| compound | system | theory | remark | free-surface segregation energy, ΔE_seg^FS, relative to interstitial solute in bulk Ag, for the lowest-energy site on either fracture surface (negative = segregation favored) [eV] |
|---|---|---|---|---|
| C at the Σ11 (113)[1-10] symmetric tilt grain boundary in fcc Ag | one solute atom per 0.70 nm² | r²SCAN | not checked against measurements | -0.31 |